DFT results

At the PET-OMat-S (machine-learned potential) level, a NbPdSi(10-10) slab [P-62m] (film thickness 14.8 Å) shows a γ<sub>surf</sub> of 2.0 J/m².

According to PET-OMat-S (machine-learned potential), MnFe3Co2Si2 [P-4m2] has an energy of mixing ΔE<sub>mix</sub> (reference states: Mn<sub>2</sub>CoSi and Fe<sub>2</sub>CoSi, both in space group F-43m) of -6.169 meV atom⁻¹.

According to DFT-PBEsol, InSbO<sub>2</sub> [R-3m] has a V/N of 16 Å³ per atom.

According to rVV10, Bi5SbSe3Te6 [Cm] has a Hill shear modulus of 18.27 GPa, a Young's modulus E in the Hill approximation of 46.17 GPa and a polycrystalline Poisson's ratio ν (Hill average) of 0.264.

At the DFT-PBEsol level, Fe<sub>4</sub>NiInGa [Cm] shows a net spin moment of 1.3 μ_B/atom.

According to DFT-HSE06, a neutral tellurium vacancy defect (site 1 of 2) in PbSn<sub>2</sub>Te<sub>3</sub> [Immm] (30-atom supercell, referenced to the pure elements) (remark: doubtful: it includes the strain energy of another functional's geometry) has a formation enthalpy of 2.5 eV.

At the DFT-r2SCAN level, the (001) surface of CdSnO3 [Pnma] (11.0 Å film) shows an ionization energy of 6.8 eV.

At the DFT-PBEsol level, the (10-10) surface of Ti7Ni3 [P63mc] (13.5 Å film) shows a density of states within about 0.2 eV of the Fermi energy of 1.339 states/eV per atom.

According to DFT-PBEsol, ErAgW<sub>2</sub>O<sub>8</sub> [C2/m] has a largest on-site spin moment of 2.887 μ_B.

According to DFT-PBEsol, HgSnS [P21/m] has a unit-cell edge length a of 6.297 Å, a lattice parameter b of 3.967 Å, a c-axis length of 6.832 Å, a theoretical density of 7.474 g/cm^3, an average nearest-neighbor distance of 2.741 Å and a conventional-cell β of 113.8 °.

According to DFT-r2SCAN, Hg substituting for Ga in RuPdGaAl [Pmmm] (1 in 8) has a ΔE<sub>sub</sub> of 1.9 eV.

According to DFT-PBEsol, Ge substituting for Bi (12-fold site) in In5Sn2Bi5 [C2/m] (1 in 15) has a ΔE<sub>sub</sub> of 0.5 eV.

Experiment gives CaF2 (Fm-3m) an ionisation energy of 11.96 eV (printed as work function, Fermi energy plus half the gap). At the DFT (LDA) level, a cubic calcium difluoride(311) slab (film thickness 6.5 Å) shows an ionization energy of 8.5 eV.

At the DFT-r2SCAN level, a Sc<sub>3</sub>Se<sub>2</sub>S<sub>2</sub>(001) slab [C2/m] (film thickness 6.4 Å) shows an average nearest-neighbor distance of 2.573 Å, a separation of the film's two opposite outermost atomic planes of 4.855 Å and a shortest interatomic contact of 2.539 Å.

At the DFT-HSE06 level, Cd<sub>3</sub>S<sub>2</sub>Te [Fdd2] shows a calculated minimum direct band gap of 1.627 eV.

At the DFT-PBEsol level, CdGeN2 [Pna21] shows a calculated VBM–CBM gap of 1.1 eV.

At the SOGGA level, Co<sub>3</sub>Zn [P4/mmm] shows a density of states within about 0.2 eV of the Fermi energy of 1.153 states/eV per atom, a mean Fermi velocity ⟨v<sub>F</sub>⟩ of 2.568 10⁵ m/s, a DOS spin polarization near E<sub>F</sub> of -67.73 %, a Hill shear modulus of 88.46 GPa, a Young's modulus E in the Hill approximation of 231.2 GPa and an elastic tensor component C<sub>11</sub> of 326.7 GPa.

At the DFT-r2SCAN level, the (001) surface of TiMnO4 [P2/c] (7.3 Å film) (remark: not the ground state) shows a γ<sub>surf</sub> of 1.6 J/m².

At the optB88-vdW level, neutral interstitial lithium in TiSiC<sub>2</sub> [P-4m2] (32-atom supercell, referenced to the pure elements) (remark: doubtful: it includes the strain energy of another functional's geometry) shows a formation enthalpy of 0.6 eV.

According to DFT-r2SCAN, a neutral iron-on-zinc antisite defect (next to 4 Ni and 8 Zn) in FeNiZn<sub>2</sub> [P4mm] (32-atom supercell, referenced to the pure elements) (remark: doubtful) has a formation enthalpy of 0.4 eV.

According to PBEsol+DMFT, 1T-vanadium(IV) sulfide [P-3m1] has a largest local d moment surviving at long times in the paramagnet of 0.458 μ_B and a largest instantaneous d-shell magnetic moment of 1.837 μ_B.

At the r2SCAN+rVV10 level, a NaCrSe<sub>2</sub>(11-20) slab [R3m] (film thickness 7.4 Å) shows a largest on-site spin moment of 3.145 μ_B.

At the DFT-r2SCAN level, a magnesium-on-aluminum substitution in Al<sub>6</sub>Ge<sub>5</sub> [R-3c] (1 in every 24 substituted) shows a ΔE<sub>sub</sub> of 0.1 eV.

At the DFT (LDA) level, a neutral lead self-interstitial in Pb<sub>4</sub>Se<sub>3</sub>Te [Cmmm] (32-atom supercell, referenced to the pure elements) (remark: doubtful: it includes the strain energy of another functional's geometry) shows a formation enthalpy of 1.4 eV.

At the DFT (LDA) level, Ge<sub>11</sub>C [C2] shows a calculated E<sub>LUMO</sub> − E<sub>HOMO</sub> of 0.100 eV.

According to DFT-PBEsol, a neutral W vacancy in NbWCrN3 [Cm] (24-atom cell, from the pure elements) has a formation enthalpy of 2.4 eV.

At the MS2 level, Sr2Pt3Sn [R-3m] shows a density of states within about 0.4 eV of the Fermi energy of 0.453 states/eV per atom.

According to PET-MAD-S 1.6 (machine-learned potential), Pd<sub>7</sub>CuP<sub>2</sub> [I4/mmm] has a V/N of 15 Å³ per atom.

According to DD-RSH-CAM, an arsenic-on-nitrogen substitution (site 6 of 6) in Sc<sub>2</sub>In<sub>3</sub>GaN<sub>6</sub> [Cm] (1 in every 24 substituted) has a calculated largest gap near E<sub>F</sub> of 1.646 eV and a calculated E<sub>LUMO</sub> − E<sub>HOMO</sub> of 1.646 eV.

According to DFT-HSE06, a neutral tin vacancy defect in a sheet of Sn<sub>3</sub>S<sub>4</sub>Se<sub>2</sub> (36 atoms/cell) has a calculated largest gap near E<sub>F</sub> of 1.586 eV and a calculated E<sub>LUMO</sub> − E<sub>HOMO</sub> of 1.586 eV.

At the DFT-HSE06 level, an aluminum-on-iron substitution in FePdNi<sub>2</sub>N [P4/mmm] (1 in every 6 substituted) shows a density of states within about 0.4 eV of the Fermi energy of 0.230 states/eV per atom, a DOS spin polarization near E<sub>F</sub> of -46.18 %, a net spin magnetization integrated over the cell of 22.95 μ_B and a largest on-site spin moment of 3.253 μ_B.

At the DFT-r2SCAN level, B3PAsSb [Cm] shows a calculated VBM–CBM gap of 0.8 eV.